We ran PET-OMat-S+D3(BJ) (machine-learned potential) on Zn3Se2Te (space group No. 21) and found that its polycrystalline shear modulus in the Voigt-Reuss-Hill approximation is 31.54 GPa, its E_Hill is 80.98 GPa, its isotropic Poisson ratio (VRH) is 0.284, its speed of sound (longitudinal, polycrystalline) is 4.149 km/s, its polycrystalline transverse sound velocity is 2.280 km/s and its θ_D from elastic constants is 270.2 K.
When Cs2NiPdCoS4 (space group No. 12) is calculated with MACE-MPA-0 (machine-learned potential) (remark: doubtful: it relaxed to a cell whose proportions differ from the given one's by over 8%), the polycrystalline shear modulus in the Voigt-Reuss-Hill approximation is 8.47 GPa, the E_Hill is 21.91 GPa, the highest Gamma-point phonon wavenumber of the calculated cell is 344.8 cm-1, the energy of mixing ΔE_mix (reference states: Cs2Pd2CoS4 and Cs2Ni2CoS4, both in space group Fmmm) is -2.498 meV/atom, the isotropic Poisson ratio (VRH) is 0.293 and the speed of sound (longitudinal, polycrystalline) is 2.636 km/s.
We ran MACE-MPA-0 (machine-learned potential) on Sr2HfZr2O8 (space group No. 12) and found that its polycrystalline shear modulus in the Voigt-Reuss-Hill approximation is 37.57 GPa, its E_Hill is 100.0 GPa, its highest Gamma-point phonon wavenumber of the calculated cell is 606.6 cm-1, its energy of mixing ΔE_mix (reference states: Sr2Hf3O8 and Sr2Zr3O8, both in space group C2/m) is -0.762 meV/atom, its isotropic Poisson ratio (VRH) is 0.331 and its speed of sound (longitudinal, polycrystalline) is 5.253 km/s.
When InAl2P2Sb (space group No. 8) is calculated with PBEsol, the polycrystalline shear modulus in the Voigt-Reuss-Hill approximation is 33.29 GPa, the E_Hill is 85.39 GPa, the highest Gamma-point phonon wavenumber of the calculated cell is 412.6 cm-1, the isotropic Poisson ratio (VRH) is 0.283, the empirically estimated Vickers hardness is 5.026 GPa and the speed of sound (longitudinal, polycrystalline) is 5.267 km/s.
When ordered GaP0.5As0.25Sb0.25 (space group No. 111) is calculated with PET-OMAD-S (machine-learned potential), the polycrystalline shear modulus in the Voigt-Reuss-Hill approximation is 38.68 GPa, the E_Hill is 97.08 GPa, the elastic stiffness constant C11 is 101.2 GPa, the elastic stiffness constant C12 is 48.65 GPa, the elastic stiffness constant C13 is 48.19 GPa and the elastic stiffness constant C33 is 101.7 GPa.
We ran PET-MAD-S 1.6 (machine-learned potential) on LaAgAs (space group No. 194) and found that its polycrystalline shear modulus in the Voigt-Reuss-Hill approximation is 26.94 GPa, its E_Hill is 71.50 GPa, its elastic stiffness constant C11 is 115.2 GPa, its elastic stiffness constant C12 is 64.72 GPa, its elastic stiffness constant C13 is 49.96 GPa and its elastic stiffness constant C33 is 78.89 GPa.
We ran PET-OMat-S (machine-learned potential) on MnFe2Al3 (space group No. 123) and found that its polycrystalline shear modulus in the Voigt-Reuss-Hill approximation is 81.37 GPa, its E_Hill is 207.8 GPa, its elastic stiffness constant C11 is 224.2 GPa, its elastic stiffness constant C12 is 111.7 GPa, its elastic stiffness constant C13 is 133.9 GPa and its elastic stiffness constant C33 is 190.4 GPa.
We ran PBEsol on ordered Rb0.8Cs0.2H (space group No. 166) and found that its polycrystalline shear modulus in the Voigt-Reuss-Hill approximation is 8.71 GPa, its E_Hill is 20.98 GPa, its elastic stiffness constant C11 is 22.67 GPa, its elastic stiffness constant C12 is 5.66 GPa and its elastic stiffness constant C13 is 7.12 GPa.
We ran MACE-MPA-0 (machine-learned potential) on Cs2NaInBr3Cl3 (space group Fmm2) and found that its polycrystalline shear modulus in the Voigt-Reuss-Hill approximation is 9.24 GPa, its E_Hill is 23.19 GPa, its highest Gamma-point phonon wavenumber of the calculated cell is 233.3 cm-1, its isotropic Poisson ratio (VRH) is 0.255, its speed of sound (longitudinal, polycrystalline) is 2.766 km/s and its polycrystalline transverse sound velocity is 1.586 km/s.
We ran PET-OMat-S (machine-learned potential) on Mg6LaTi (space group No. 123) (remark: not the ground state) and found that its polycrystalline shear modulus in the Voigt-Reuss-Hill approximation is 26.38 GPa, its E_Hill is 65.79 GPa, its elastic stiffness constant C11 is 93.06 GPa, its elastic stiffness constant C12 is 4.47 GPa, its elastic stiffness constant C13 is 32.98 GPa and its elastic stiffness constant C33 is 62.82 GPa.
When NaAuS (space group No. 63) is calculated with PET-OMat-S (machine-learned potential), the polycrystalline shear modulus in the Voigt-Reuss-Hill approximation is 7.65 GPa, the E_Hill is 20.45 GPa, the isotropic Poisson ratio (VRH) is 0.337, the speed of sound (longitudinal, polycrystalline) is 2.329 km/s, the polycrystalline transverse sound velocity is 1.155 km/s and the θ_D from elastic constants is 133.2 K.
When K3Hf2ZrTe6 (space group No. 8) is calculated with MACE-MPA-0 (machine-learned potential), the polycrystalline shear modulus in the Voigt-Reuss-Hill approximation is 16.52 GPa, the E_Hill is 42.46 GPa, the highest Gamma-point phonon wavenumber of the calculated cell is 158.0 cm-1, the energy of mixing ΔE_mix (reference states: KZrTe2 and KHfTe2, both in space group R3m) is -1.686 meV/atom, the isotropic Poisson ratio (VRH) is 0.285 and the speed of sound (longitudinal, polycrystalline) is 3.093 km/s.
We ran PBEsol on CaMg3Te4 (space group No. 215) and found that its polycrystalline shear modulus in the Voigt-Reuss-Hill approximation is 7.19 GPa, its E_Hill is 20.13 GPa, its highest Gamma-point phonon wavenumber of the calculated cell is 261.7 cm-1, its energy of mixing ΔE_mix (reference states: MgTe and CaTe, both in space group F-43m) is 21.61 meV/atom, its isotropic Poisson ratio (VRH) is 0.400 and its speed of sound (longitudinal, polycrystalline) is 3.451 km/s.
When PdNi2AgIn2 (space group No. 65) is calculated with MACE-MPA-0 (machine-learned potential), the polycrystalline shear modulus in the Voigt-Reuss-Hill approximation is 31.78 GPa, the E_Hill is 85.14 GPa, the isotropic Poisson ratio (VRH) is 0.339, the speed of sound (longitudinal, polycrystalline) is 3.944 km/s, the polycrystalline transverse sound velocity is 1.945 km/s and the θ_D from elastic constants is 245.8 K.
We ran MACE-MPA-0 (machine-learned potential) on Ta3Ga (space group No. 223) and found that its polycrystalline shear modulus in the Voigt-Reuss-Hill approximation is 65.56 GPa, its E_Hill is 163.9 GPa, its elastic stiffness constant C11 is 229.1 GPa, its elastic stiffness constant C12 is 49.62 GPa, its elastic stiffness constant C44 is 53.03 GPa and its isotropic Poisson ratio (VRH) is 0.250.
When SrAg2Te2 (space group No. 139) is calculated with PET-OMAD-S (machine-learned potential), the polycrystalline shear modulus in the Voigt-Reuss-Hill approximation is 19.14 GPa, the E_Hill is 50.87 GPa, the elastic stiffness constant C11 is 80.56 GPa, the elastic stiffness constant C12 is 23.96 GPa, the elastic stiffness constant C13 is 36.77 GPa and the elastic stiffness constant C33 is 95.24 GPa.
When BeZnPb2SbPAs2 (space group No. 1) is calculated with PET-MAD-S 1.6 (machine-learned potential), the polycrystalline shear modulus in the Voigt-Reuss-Hill approximation is 28.48 GPa, the E_Hill is 73.02 GPa, the highest Gamma-point phonon wavenumber of the calculated cell is 521.5 cm-1, the energy of mixing ΔE_mix (reference states: BeZnPb2P2As2 and BeZnPb2Sb2As2, both in space group P1) is 9.568 meV/atom, the isotropic Poisson ratio (VRH) is 0.282 and the speed of sound (longitudinal, polycrystalline) is 3.828 km/s.
When NaInTe2 (space group No. 122) is calculated with optB88-vdW, the polycrystalline shear modulus in the Voigt-Reuss-Hill approximation is 5.26 GPa, the E_Hill is 14.48 GPa, the elastic stiffness constant C11 is 37.92 GPa, the elastic stiffness constant C12 is 21.06 GPa and the elastic stiffness constant C13 is 20.62 GPa.
We ran PBEsol on SnSi2Ge3N8 (space group Pm) and found that its polycrystalline shear modulus in the Voigt-Reuss-Hill approximation is 70.33 GPa, its E_Hill is 187.0 GPa, its highest Gamma-point phonon wavenumber of the calculated cell is 982.7 cm-1, its energy of mixing ΔE_mix (reference states: SnSi5N8 and SnGe5N8, both in space group Pm) is -2.508 meV/atom, its isotropic Poisson ratio (VRH) is 0.330 and its empirically estimated Vickers hardness is 10.62 GPa.
We ran PBEsol on In5Al2As5Sb2 (space group No. 160) and found that its polycrystalline shear modulus in the Voigt-Reuss-Hill approximation is 25.84 GPa, its E_Hill is 66.92 GPa, its elastic stiffness constant C11 is 93.07 GPa, its elastic stiffness constant C12 is 37.99 GPa, its elastic stiffness constant C13 is 31.36 GPa and its elastic stiffness constant C33 is 102.3 GPa.
We ran PBEsol on ordered Cd0.5Hg0.25Zn0.25Te (space group No. 115) and found that its polycrystalline shear modulus in the Voigt-Reuss-Hill approximation is 15.97 GPa, its E_Hill is 42.72 GPa, its elastic stiffness constant C11 is 69.24 GPa, its elastic stiffness constant C12 is 24.76 GPa and its elastic stiffness constant C13 is 37.21 GPa.
We ran HISS on Ba2N2Te (space group No. 12) and found that its polycrystalline shear modulus in the Voigt-Reuss-Hill approximation is 22.34 GPa, its E_Hill is 56.87 GPa, its isotropic Poisson ratio (VRH) is 0.273, its speed of sound (longitudinal, polycrystalline) is 3.717 km/s, its polycrystalline transverse sound velocity is 2.078 km/s and its θ_D from elastic constants is 227.8 K.
We ran PET-MAD-S 1.6 (machine-learned potential) on Mg3Pd4Zn2 (space group P-3m1) and found that its polycrystalline shear modulus in the Voigt-Reuss-Hill approximation is 30.89 GPa, its E_Hill is 83.89 GPa, its elastic stiffness constant C11 is 172.8 GPa, its elastic stiffness constant C12 is 80.47 GPa, its elastic stiffness constant C13 is 54.63 GPa and its elastic stiffness constant C33 is 163.6 GPa.
When CsNaS (space group No. 194) is calculated with PET-OMAD-S (machine-learned potential), the polycrystalline shear modulus in the Voigt-Reuss-Hill approximation is 12.16 GPa, the E_Hill is 30.47 GPa, the elastic stiffness constant C11 is 44.69 GPa, the elastic stiffness constant C12 is 17.86 GPa, the elastic stiffness constant C13 is 12.20 GPa and the elastic stiffness constant C33 is 23.34 GPa.